First-principles data

Crystal  Space group  System  Method  Remark  Result
NiFe  P4/nmm, No. 129  (110) facet, 3.5 Å film  PBE  -  magnetic moment 1.83 μB per atom
BaSrZrTiO6  Pmm2, No. 25  -  revPBE  doubtful: it includes the strain energy of another functional's geometry  formation energy -3.00 eV per atom